Computed values

| Crystal | System | Method | Quadrupole coupling constant e²qQ/h of ⁷⁵As [MHz] | ∫(ρ↑ − ρ↓) dV over the atom's Voronoi cell [electrons] |
|---|---|---|---|---|
| GaAs | chromium incorporated on the gallium sublattice (Cr$_{Ga}$), charge 0, spin 3/2, about C3v symmetry, nucleus: As with 4 Ga at 2.45 Å, 6.14 Å from the atom with the most spin, mean of 3 alike | PBEsol on HSE06 geometries | -3.95 | 0.004 |